First-principles data

Formula  Space group  Theory  Remark  net spin moment [μB per atom]
LuCuAl  Imma  r2SCAN  -  0.00
tantalum copper germanide (TaCuGe2)  No. 129  r2SCAN  -  0.00
intermetallic Ru63Cu  No. 42  r2SCAN  -  0.00
gadolinium tungsten oxide (Gd2W2O9)  No. 14  r2SCAN  the magnetic order is undecided  0.00
Al28BC21  No. 146  r2SCAN  -  0.00
samarium palladium telluride (SmPd3Te4)  No. 223  r2SCAN  4f moments left out  0.00
Bi6MoO12  R-3  HSE06  -  0.00
barium tellurite  No. 11  HSEsol  -  0.00